{"formula": "Hg4KRbCs6P4", "sg": "Cm", "case": "same cell size and shape as Cs6RbKAu4P4", "xc": "LDA", "DOS within ~0.4 eV of EF [states/eV per atom]": 0.349}
{"formula": "Pb3Ru4Mn", "sg": "I4/mmm", "xc": "PBEsol", "DOS within ~0.4 eV of EF [states/eV per atom]": 0.637, "GH [GPa]": 58.05, "VRH Young's modulus [GPa]": 156.9, "highest phonon frequency at q = 0 for the cell used in the calculation [cm⁻¹]": 210.3, "largest local spin magnetic moment μ_spin [Bohr magnetons]": 3.492, "VRH Poisson's ratio": 0.351}
{"formula": "Mo2W6Ta3", "sg": "C2/m", "xc": "HSEsol", "DOS within ~0.4 eV of EF [states/eV per atom]": 0.356}
{"formula": "CuCo2NbTi", "sg": "Cmmm", "xc": "optPBE-vdW", "DOS within ~0.4 eV of EF [states/eV per atom]": 0.873}
{"formula": "ZnCu2Sc", "sg": "P4/mmm", "case": "ordered, space group P4/mmm, 67% unlike pairs", "xc": "OFR2", "DOS within ~0.4 eV of EF [states/eV per atom]": 0.666}
{"formula": "C12H16Cl2AuN4O2", "sg": "P-1", "case": "at a pressure of 8 GPa", "xc": "optB88-vdW", "remark": "doubtful: the average over energy may be far from the value at the Fermi level itself, and can even change the other way", "DOS within ~0.4 eV of EF [states/eV per atom]": 0.072}
{"formula": "Ga2Al2N2PAs", "sg": "Pm", "xc": "TPSS", "DOS within ~0.4 eV of EF [states/eV per atom]": 0.091}
{"formula": "UNi2B2C", "sg": "I4/mmm", "case": "+2.25% uniaxial strain along [110]", "xc": "PBEsol+SOC", "DOS within ~0.4 eV of EF [states/eV per atom]": 1.061, "largest local spin magnetic moment μ_spin [Bohr magnetons]": 0.723, "maximum magnitude of the site-projected orbital moment [Bohr magnetons]": 0.701}
{"formula": "Ta2Co3NiSi6", "sg": "R3m", "case": "at 3 GPa", "xc": "vdW-DF-C09", "DOS within ~0.4 eV of EF [states/eV per atom]": 0.349}
{"formula": "Ga2Zn4N", "sg": "I41/amd", "xc": "optB88-vdW", "DOS within ~0.4 eV of EF [states/eV per atom]": 0.234}
{"formula": "MnYC2", "sg": "Cmcm", "case": "+−+− spin arrangement", "xc": "PBEsol", "DOS within ~0.4 eV of EF [states/eV per atom]": 0.541, "largest local spin magnetic moment μ_spin [Bohr magnetons]": 1.003, "energy relative to the ferromagnetically initialized state [meV per Mn atom]": 48.64}
{"formula": "Ga3Al3N3P2As", "sg": "P1", "xc": "PBEsol", "DOS within ~0.4 eV of EF [states/eV per atom]": 0.044}
{"formula": "WZr3Se8", "sg": "R-3m", "xc": "HSE06", "DOS within ~0.4 eV of EF [states/eV per atom]": 0.354}
{"formula": "Ga2NbO4", "sg": "Imma", "xc": "PBEsol", "DOS within ~0.4 eV of EF [states/eV per atom]": 0.499}
{"formula": "Pt3MnSe8", "sg": "C2/m", "xc": "rev-vdW-DF2", "DOS within ~0.4 eV of EF [states/eV per atom]": 0.358, "spin polarisation in the vicinity of the Fermi level [%]": -28.52, "largest local spin magnetic moment μ_spin [Bohr magnetons]": 2.648}
{"formula": "VZrO4", "sg": "P2/c", "case": "spin-restricted", "xc": "HLE17", "DOS within ~0.4 eV of EF [states/eV per atom]": 0.583}
{"formula": "BiIn2Au8", "sg": "P-1", "case": "-0.8% isotropic strain within the (100) plane", "xc": "PBEsol", "DOS within ~0.4 eV of EF [states/eV per atom]": 0.315, "strain energy [meV/atom]": 0.788, "⟨σ∥⟩ (tension positive) [GPa]": -0.758}
{"formula": "Pb8SnSi3", "sg": "P3m1", "xc": "PBEsol", "DOS within ~0.4 eV of EF [states/eV per atom]": 0.517}
{"formula": "Ta2Mo9", "sg": "C2/m", "case": "+0.75% shear strain between [001] and [010]", "xc": "PBEsol", "DOS within ~0.4 eV of EF [states/eV per atom]": 0.524, "strain energy [meV/atom]": 0.302, "shear stress σs [GPa]": 0.801}
{"formula": "HfZrTi2Se2Te6", "sg": "Pm", "xc": "rev-vdW-DF2", "DOS within ~0.4 eV of EF [states/eV per atom]": 0.441}
{"formula": "PbY4PTe2", "sg": "Imma", "xc": "HSE06", "DOS within ~0.4 eV of EF [states/eV per atom]": 0.234}
{"formula": "SiCoGe", "sg": "Pnma", "xc": "r²SCAN", "DOS within ~0.4 eV of EF [states/eV per atom]": 0.569}
{"formula": "Hf6P3Se4S2", "sg": "C2/m", "xc": "LDA", "DOS within ~0.4 eV of EF [states/eV per atom]": 0.283}
{"formula": "Ti3O", "sg": "R32", "case": "at a pressure of 6 GPa", "xc": "PBEsol", "DOS within ~0.4 eV of EF [states/eV per atom]": 0.696}
{"formula": "Ir13Fe3", "sg": "Amm2", "xc": "HSE06", "DOS within ~0.4 eV of EF [states/eV per atom]": 0.589, "spin polarisation in the vicinity of the Fermi level [%]": -1.53, "largest local spin magnetic moment μ_spin [Bohr magnetons]": 3.634}
{"formula": "NiV", "sg": "Pmma", "xc": "HSE06", "DOS within ~0.4 eV of EF [states/eV per atom]": 0.591}
{"formula": "Ni6Pd2CoFe3", "sg": "P4mm", "case": "+1% isotropic strain within the (110) plane", "xc": "r²SCAN", "DOS within ~0.4 eV of EF [states/eV per atom]": 0.619, "spin polarisation in the vicinity of the Fermi level [%]": -48.11, "largest local spin magnetic moment μ_spin [Bohr magnetons]": 3.314, "strain energy [meV/atom]": 2.812, "⟨σ∥⟩ (tension positive) [GPa]": 3.756}
{"formula": "Sc2Sr3O7", "sg": "I4/mmm", "case": "+1.5% isotropic strain within the (001) plane", "xc": "LAK", "DOS within ~0.4 eV of EF [states/eV per atom]": 0.930}
{"formula": "Zr5Ge3", "sg": "P63/mcm", "case": "at a pressure of 3 GPa", "xc": "mBEEF", "DOS within ~0.4 eV of EF [states/eV per atom]": 0.480}
{"formula": "Cu2Rh7Sr3", "sg": "R-3m", "case": "at a pressure of 5 GPa", "xc": "HSE06", "DOS within ~0.4 eV of EF [states/eV per atom]": 0.622}
{"formula": "Ni6PtCoSi8", "sg": "Pm", "case": "-2% isotropic strain within the (001) plane", "xc": "r²SCAN+rVV10", "DOS within ~0.4 eV of EF [states/eV per atom]": 0.259}
{"formula": "Ni8Pd2CoMn", "sg": "I4mm", "xc": "PBEsol", "DOS within ~0.4 eV of EF [states/eV per atom]": 1.388, "spin polarisation in the vicinity of the Fermi level [%]": -44.45, "largest local spin magnetic moment μ_spin [Bohr magnetons]": 3.201}